Crystal; Space group; System; Functional; Result
Mg4Cd4S5Se3; R3m; lattice parameters set to Mg4Zn4S5Se3 values; PBE; conduction-band effective mass 0.20 m₀
SnCoPF; P4/mmm; -; PBEsol; "polycrystalline longitudinal elastic wave velocity vl 4.549 km s⁻¹; transverse sound velocity vt of the polycrystalline aggregate 2.218 km s⁻¹; Debye characteristic temperature from elastic data 290.6 K"